Calculations on interstitial Rh in beta-Si3N4 (P63/m) (charge -2, spin 1/2, about C3h symmetry, nucleus: Rh with 3 Si at 2.45 to 2.47 Å and 3 N at 2.55 to 2.58 Å, part of the defect and with the most spin) with r2SCAN on HSE06 geometries (remark: transition-metal guests' couplings missed their lab check; this charge is never the stable one; the orbital term is left out, and may be large) yield an axial ¹⁰³Rh hyperfine coupling b (A∥ = a + 2b) of 1.47 MHz.